| compound | case | theory | remark | result |
|---|---|---|---|---|
| fluorinated (-111) surface of monoclinic HfO2 with 18.3 fluorine atoms per square nanometer | one impact of a neutral 50 eV Kr atom, θi = 0°, b = 1.14 Å from F at +1.0 Å and 1.30 Å from Hf at −0.5 Å relative to the top, T_slab = 0 K | RPBE on r2SCAN geometries | not checked against measurements; a longer run might end differently; one trajectory, not a mean; too near zero to tell its sign | lasting energy change (of the relaxed slab and whatever left it, at rest, over the untouched slab and the free projectile) -0.08 eV |
| Si(100)-(2×1), with one H on each dimer atom | one impact of a neutral 25 eV Ar atom, incident along the normal, on a line that passes 0.35 Å from H 1.4 Å above the top and 0.28 Å from Si at the top, slab at 0 K | PBEsol on r2SCAN geometries | not checked against measurements; not converged with the k-mesh; one trajectory, not a mean | lasting energy change (of the relaxed slab and whatever left it, at rest, over the untouched slab and the free projectile) 6.77 eV |
| (101) face of α-cristobalite SiO2, hydroxylated with 4.9 single silanols per nm², then loaded with 4.9 HCl per nm² | one impact of a neutral 25 eV Ar atom, normal-incidence trajectory, lateral offset 1.69 Å from H (0.7 Å above top) and 1.79 Å from O (at top), T = 0 K | RPBE on r2SCAN geometries | not checked against measurements; a longer run might end differently; one trajectory, not a mean; too near zero to tell its sign | lasting energy change (of the relaxed slab and whatever left it, at rest, over the untouched slab and the free projectile) 0.08 eV |
| pristine ruthenium (0001) surface | one impact of a neutral 5 eV Cl atom, 0 K slab, normal-incidence trajectory whose line lies 0.77 Å from one Ru at the top and 1.30 Å from another Ru 2.0 Å under the top | r2SCAN+rVV10 on r2SCAN geometries | not checked against measurements; one trajectory, not a mean | lasting energy change (of the relaxed slab holding the Cl and whatever left it, at rest, over the untouched slab and the free projectile) -4.09 eV |
| F-bearing amorphous Al2O3, rearranged | one impact of a neutral 25 eV Ar atom, θ = 0°, impact point 0.1 Å from the topmost atom, F, trajectory 0.07 Å from F sitting 1.3 Å above the top and 0.98 Å from top-level Al, T = 0 K | PBEsol on r2SCAN geometries | not checked against measurements; one trajectory, not a mean; a learned potential made the glass | lasting energy change (of the relaxed slab and whatever left it, at rest, over the untouched slab and the free projectile) 1.41 eV |
| pristine copper (111) surface | one impact of a neutral 5 eV O atom, incidence along the surface normal, lateral distance 0.71 Å to one Cu at the top and 1.90 Å to another Cu at the top, slab temperature 0 K | r2SCAN+rVV10 on r2SCAN geometries | not checked against measurements; one trajectory, not a mean | lasting energy change (of the relaxed slab holding the O and whatever left it, at rest, over the untouched slab and the free projectile) -4.45 eV |
| two-dimensional WSe2 monolayer | one impact of a neutral 35 eV Ar atom, incidence 0° from the normal, target 0.1 Å from the outermost atom, Se, straight path 0.10 Å from Se at the top and 1.81 Å from W located 1.7 Å below the top, T_slab = 0 K | r2SCAN+rVV10 on r2SCAN geometries | not checked against measurements; one trajectory, not a mean | lasting energy change (of the relaxed slab and whatever left it, at rest, over the untouched slab and the free projectile) 5.59 eV |
| pristine tungsten (100) surface | one impact of a neutral 25 eV He atom, incidence along the surface normal, lateral distance 1.81 Å to one W at the top and 1.89 Å to another W at the top, slab temperature 0 K | RPBE on r2SCAN geometries | not checked against measurements; one trajectory, not a mean | lasting energy change (of the relaxed slab and whatever left it, at rest, over the untouched slab and the free projectile) 1.29 eV |
| bare Si0.5Ge0.5(100), with buckled dimers (p(2×2)) | one impact of a neutral 15 eV Ar atom, incident along the normal, on a line that passes 0.80 Å from Ge at the top and 1.81 Å from Ge 1.5 Å below the top, slab at 0 K | PBEsol on r2SCAN geometries | not checked against measurements; one trajectory, not a mean | lasting energy change (of the relaxed slab and whatever left it, at rest, over the untouched slab and the free projectile) 0.28 eV |
| pristine molybdenum (110) surface | one impact of a neutral 75 eV Ar atom, 0 K slab, normal-incidence trajectory whose line lies 0.87 Å from one Mo at the top and 0.84 Å from another Mo 2.1 Å under the top | r2SCAN+rVV10 on r2SCAN geometries | not checked against measurements; not converged with the k-mesh; one trajectory, not a mean | lasting energy change (of the relaxed slab and whatever left it, at rest, over the untouched slab and the free projectile) 8.58 eV |